DFT results

formula; space group; case; method; remark; result
HfO2; Pca21; vacant oxygen site, O site with Hf coordination number 4 and average bond distance 2.18 Å, supercell moment 1 μB for charge +1, 0 μB for charge 0, metastable atomic arrangement for charge +1; HISS; such values missed their lab check; "Franck–Condon shift dFC in charge state +1, from the geometry of charge state 0 1.11 eV; Huang–Rhys factor in charge state +1, starting from the geometry of charge state 0 36; effective phonon energy at charge +1, +1/0 configuration coordinate 26 meV; Franck–Condon shift dFC in charge state 0, from the geometry of charge state +1 1.09 eV; Huang–Rhys factor in charge state 0, starting from the geometry of charge state +1 34; effective phonon energy at charge 0, +1/0 configuration coordinate 26 meV"
beta-Si3N4; P63/m; Re on Si's site, net spin 1 μB at charge -4 and 2 μB at charge -5, in a metastable form at charge -4; r2SCAN; "one charge is never the lowest (negative U); a lower electronic state was found; an unsure charge correction; such values missed their lab check"; "Franck–Condon shift dFC in charge state -4, from the geometry of charge state -5 0.60 eV; Huang–Rhys factor in charge state -4, starting from the geometry of charge state -5 13; effective phonon energy at charge -4, -4/-5 configuration coordinate 34 meV; Franck–Condon shift dFC in charge state -5, from the geometry of charge state -4 0.65 eV; Huang–Rhys factor in charge state -5, starting from the geometry of charge state -4 13; effective phonon energy at charge -5, -4/-5 configuration coordinate 39 meV"
wurtzite GaN; -; substitutional niobium on the gallium site, net magnetization 0 μB (q = +2), 1 μB (q = +1); HISS; such values missed their lab check; "Franck–Condon shift dFC in charge state +2, from the geometry of charge state +1 0.75 eV; Huang–Rhys factor in charge state +2, starting from the geometry of charge state +1 13; effective phonon energy at charge +2, +2/+1 configuration coordinate 53 meV; Franck–Condon shift dFC in charge state +1, from the geometry of charge state +2 0.73 eV; Huang–Rhys factor in charge state +1, starting from the geometry of charge state +2 13; effective phonon energy at charge +1, +2/+1 configuration coordinate 50 meV"
4H-SiC; -; substitutional iridium on the silicon site, h configuration on the Si sublattice, M(q = -1) = 2 μ_B, M(q = -2) = 3 μ_B; HISS; such values missed their lab check; "Franck–Condon shift dFC in charge state -1, from the geometry of charge state -2 0.32 eV; Huang–Rhys factor in charge state -1, starting from the geometry of charge state -2 4.2; effective phonon energy at charge -1, -1/-2 configuration coordinate 66 meV; Franck–Condon shift dFC in charge state -2, from the geometry of charge state -1 0.32 eV; Huang–Rhys factor in charge state -2, starting from the geometry of charge state -1 4.2; effective phonon energy at charge -2, -1/-2 configuration coordinate 67 meV"